r²SCAN ΔSCF on r²SCAN+rVV10 geometries predicts that a Cl atom (in Cl2HSi; bonded to Si, and to Cu of the surface) of reacted SiHCl3 (split into Cl2HSi (on Cu and O) and Cl (on Cu)) on bare Cu2O(111) (coverage 0.81 per nm²) (remark: its lab check passed, but had no case like this; another termination may be more stable; the surface is metastable, as it has a lower form; includes a rearrangement of the slab; other products may be lower) has a Cl 2p3/2 BE (vs. E_vac of the adsorbate-free surface, one-point calibration to experiment) of 205.70 eV. DFT-PBEsol gives the band of the umbrella of CH3 bonded to O (2 modes per cell) at the reacting site after the step N-H* + SiPh(OMe)3 → N-SiPh(OMe)2* + MeOH on β-Si3N4(0001) with 6.0 NH2 and 6.0 NH per nm² (1.5 nm² cell) (remark: such values missed their lab check in r2SCAN+rVV10; the product may have lower forms) a harmonic vibrational frequency (intensity-weighted average) of 1403 cm-1.